orthorhombic MgRbTe3Y (space group Cmcm)
functional: r2SCAN+rVV10 shifted to the HSE06 gap
refractive index in the long-wavelength limit: 2.42
high-frequency dielectric constant ε_∞: 5.87
refractive index at 589 nm: 2.66
long-wavelength birefringence: 0.125
optical anisotropy Δn (589 nm): 0.234
absorption threshold for vertical transitions at α = 1 μm⁻¹: 2.55 eV